Simulation summary

r2SCAN gives a neutral He interstitial in NaAuSe2 in P21/c (32-atom cell) a calculated largest spacing between adjacent energy levels near the Fermi level of 1.113 eV and a calculated energy gap between occupied and unoccupied states of 1.113 eV. HSE06 gives the point defect Sr_Ca in AgCaAsO4 in I-4 (substituted fraction x = 1/4) a calculated largest spacing between adjacent energy levels near the Fermi level of 3.372 eV and a calculated energy gap between occupied and unoccupied states of 3.372 eV. r2SCANh predicts that the point defect Lu_La (6-fold site) in AgLa3O6 in P2/m (substituted fraction x = 1/12) (remark: doubtful) has a calculated largest spacing between adjacent energy levels near the Fermi level of 2.214 eV. HSE06 gives the point defect Nb_Ge in ilmenite-type ZnGeO3 in R-3 (12.5% Nb substitution) a calculated largest spacing between adjacent energy levels near the Fermi level of 3.438 eV, a calculated energy gap between occupied and unoccupied states of 0.990 eV, a net spin magnetic moment per cell of 1 μB and a maximum local spin moment of 0.552 μB. rev-vdW-DF2 predicts that the neutral point defect V_S (site 2 of 4) in SnHfS4 in P-3m1 (supercell size: 36 atoms) has a calculated largest spacing between adjacent energy levels near the Fermi level of 0.954 eV and a calculated energy gap between occupied and unoccupied states of 0.000 eV. DD-r2SCANH predicts that the neutral point defect V_F (5-fold site) in CrRb2F5 in P4/mmm (supercell size: 32 atoms) has a calculated largest spacing between adjacent energy levels near the Fermi level of 6.458 eV, a calculated energy gap between occupied and unoccupied states of 6.458 eV, a net spin magnetic moment per cell of 1 μB and a maximum local spin moment of 3.226 μB. LDA predicts that a neutral Cl vacancy (site 2 of 2) in K2TlCl3 in Immm (30-atom cell) has a calculated largest spacing between adjacent energy levels near the Fermi level of 2.731 eV and a calculated energy gap between occupied and unoccupied states of 0.278 eV. As measured, undoped GaSb (F-43m) has a band gap of 0.73 eV (298 K). DD-RSH-CAM gives the point defect Ag_Ga in GaSb (3.7% Ag substitution) a calculated largest spacing between adjacent energy levels near the Fermi level of 0.224 eV and a maximum local spin moment of 0.185 μB.